Calculated properties

With PET-MAD-S 1.6 (machine-learned potential), we obtain for tin nitride (Sn$_{3}$N$_{4}$) (P31c) an elastic constant C44 of 44.00 GPa. Calculations on HfZrMo$_{4}$N$_{6}$ (P3m1) with PET-OMat-S (machine-learned potential) yield an elastic constant C44 of 223.6 GPa.